First-principles data

1. Bi-doped β-Ga$_2$O$_3$ (C2/m, 8.33% of Ga sites substituted, 3.2×10²¹ cm⁻³), ordered neutral dopants, site CN = 6 (O neighbors), undoped-host lattice (r2SCAN), w/o SOC: HSE06 on r2SCAN geometries (remark: not checked against measurements) calculated centroid of the Bi s-derived gap state above the VBM 1.63 eV, calculated Bi s gap-state band bottom, measured from the valence-band maximum 1.48 eV, calculated upper edge of the Bi s impurity band in the gap, above the VBM 1.73 eV, degree of filling of the Bi s level within the gap 100 %, share on Bi of the Bi s level in the gap 30 %